Calculations on In2NP (P3m1) with LDA yield a formation energy of -0.02 eV/atom.
Calculations on tetragonal WGeSi (I4mm, tetragonal) with rSCAN yield a formation energy of -0.06 eV/atom.